Simulation summary

According to RPBE//rev-vdW-DF2, the reaction Ni(iPr-dad)2* → Ni(CH3CH(CH2)NCHCHNCH(CH3)CH3)(iPr-dad)* + H* on Al-terminated NiAl(100) (iPr-dad: 1,4-diisopropyl-1,4-diazabutadiene) (remark: this method puts whole depositions too far uphill) has a reaction energy (each species adsorbed separately) of -3.34 eV.

At the r²SCAN level, a Zn atom (bonded to 4 O; 3.95 Å from the defect) at interstitial H (charge -1; as H on metal; nearest metals Zn at 1.6 Å, Zn at 1.8 Å, Ga at 3.1 Å, Ga at 3.1 Å and Zn at 3.3 Å) in amorphous GaZnO_x (Ga/Zn = 1/1) (remark: such values missed their lab check; a learned potential made the glass; usually not the lowest form at this charge) shows a quadrupole coupling C_Q of ⁶⁷Zn of 25.9 MHz and a field-gradient asymmetry η of 0.45.

At the r2SCAN with HSE06 band edges level, Re on Zn's site in Zn4SeS3 (space group P-43m) (an ordered alloy) shows a zero phonon line (electron capture at charge +2) of 2.28 eV, a relaxation energy (electron capture at charge +2) of 0.24 eV, a mean phonon energy (electron capture at charge +2) of 26 meV, a lower bound on the Huang Rhys factor (electron capture at charge +2) of 9.3, a classical barrier to nonradiative capture (electron capture at charge +2) of 4.22 eV and an emission width at 300 K (electron capture at charge +2) of 0.28 eV.

According to HSE06 ΔSCF, a Si atom (bonded to 3 O at 1.54 to 1.55 Å; 2.6 Å from the defect's centre; 3.4 Å into the amorphous SiO2 from the interface) at an O vacancy (charge +2; 3.4 Å into the amorphous SiO2 from the interface) in a stack of HfO2 (monoclinic, (001) orientation) on SiO2 (amorphous) (remark: atoms' shifts narrowly missed their lab check; one small model of the interface; atoms move off their sites; the frozen core made Si's shifts 12% too large in test molecules) has a core-level Si 2p binding-energy shift (relative to the mean line inside the amorphous SiO2 without the defect) of 2.71 eV.

According to HSE06 on r2SCAN geometries, an O atom (bonded to 3 In and 1 Zn; 3.00 Å from the defect) at an O vacancy (charge +2; the missing O was bonded to 2 In and 2 Zn; nearest metals Zn at 2.1 Å, Zn at 2.5 Å, In at 2.5 Å, Zn at 2.9 Å and In at 2.9 Å) in amorphous InZnO_x (In/Zn = 1/3) (remark: such values missed their lab check; a learned potential made the glass; includes a lasting rearrangement of the glass) has a quadrupole coupling C_Q of ¹⁷O of 2.72 MHz.

At the r²SCAN level, an O atom (bonded to 3 In and 1 Ga; 3.06 Å from the defect) at an O vacancy holding one H (charge +1; as H on metal; the missing O was bonded to 1 In and 2 Ga; nearest metals Ga at 1.6 Å, In at 2.2 Å, Ga at 2.8 Å, In at 3.4 Å and Ga at 3.6 Å) in amorphous InGaO_x (In/Ga = 1/1) (remark: such values missed their lab check; a learned potential made the glass; includes a lasting rearrangement of the glass) shows a quadrupole coupling C_Q of ¹⁷O of 2.02 MHz and a field-gradient asymmetry η of 0.40.

According to binary-encounter-Bethe (BEB) theory on G0W0 levels//ωB97X-D3(BJ), gaseous GeH2(OH)2 (name: dihydroxygermane) (remark: not checked against measurements) has an electron energy at the peak of the ionization cross section of 82 eV.

According to DD-r2SCAN, the point defect Bi_Ga in β-gallium sesquioxide (space group C2/m) (gallium site having 6 oxygen neighbours, mean distance 2.00 Å, excess of spin-up over spin-down worth 1 μB at charge +1 and 0 μB at charge 0) has a transition level above valence band (+1/0) of 2.76 eV and a transition level below conduction band (+1/0) of 2.78 eV.